Simulation summary

* Ba2SrPbSe4 [P2/m]: DFT (r2SCAN) ΔE_f -1.95 eV/atom
* PtNiCoAl3 [P4mm]: MACE-MPA-0 (machine-learned potential) ΔE_f -0.73 eV/atom
* In7As3Sb4 [R3m]: DFT (PBEsol) ΔE_f -0.10 eV/atom
* CsAlTe2 [C2/c]: r2SCAN+D3(BJ) ΔE_f -1.00 eV/atom
* SrO2 [Cmcm]: DFT (PBEsol) ΔE_f -1.95 eV/atom; vs experiment: SrO2 (I4/mmm): formation enthalpy = -641.42 kJ/mol (298 K)
* Sr2YScAg4Zn2 [C222]: DFT (PBEsol) ΔE_f -0.19 eV/atom
* NaBaAgVSe4 [I-4]: DFT (r2SCAN) ΔE_f -1.16 eV/atom
* YScCu2 [P4/mmm]: PET-MAD-S 1.6 (machine-learned potential) ΔE_f -0.25 eV/atom
* Mg6InSn [P4/mmm]: TPSS ΔE_f -0.12 eV/atom
* BaLu2Ag3 [P4/mmm]: DFT (LDA) (remark: doubtful: it includes the strain energy of another functional's geometry) ΔE_f -0.25 eV/atom
* Al3BP3As [Pmm2]: DFT (PBEsol) ΔE_f -0.34 eV/atom
* Ga2Te2S [Cc]: DFT (r2SCAN) ΔE_f -0.55 eV/atom
* Hf2CoCuGe2 [P3m1]: r2SCAN+rVV10 ΔE_f -0.60 eV/atom
* W2IrRh [Cmmm]: DFT (r2SCAN) ΔE_f -0.23 eV/atom
* MgCd3SeSTe2 [Pm]: MACE-MPA-0 (machine-learned potential) ΔE_f -0.67 eV/atom
* RhPtAl2 [P4/mmm]: hybrid DFT (HSE06) ΔE_f -1.24 eV/atom
* Ca3Lu4O9 [R32]: MACE-MPA-0+D3(BJ) (machine-learned potential) ΔE_f -3.58 eV/atom
* Pb3CdSe4 [R-3m]: DFT (LDA) (remark: doubtful: it includes the strain energy of another functional's geometry) ΔE_f -0.55 eV/atom
* Co2Al3Si [Pn-3m]: DFT (LDA) ΔE_f -0.42 eV/atom
* TiVCo2P2 [P-4m2]: DFT (r2SCAN) ΔE_f -0.80 eV/atom
* Mo2Ge [I4/mmm]: DFT (r2SCAN) ΔE_f 0.02 eV/atom
* CaNiMnGe2 [I-4m2]: LAK (remark: doubtful: it includes the strain energy of another functional's geometry) ΔE_f -0.38 eV/atom
* Ba2Cu2CoO2Se2 [I4/mmm]: mBEEF (remark: doubtful: it includes the strain energy of another functional's geometry) ΔE_f -1.39 eV/atom
* Pb3MgPtTe5 [R3m]: hybrid DFT (HSE06) ΔE_f -0.43 eV/atom